Calculated properties

UV2 in Fd-3m by TPSS (remark: doubtful: the average over energy may be far from the value at the Fermi level itself, and can even change the other way) → mean density of states in a window of roughly ±0.4 eV centred on EF 1.762 states/eV per atom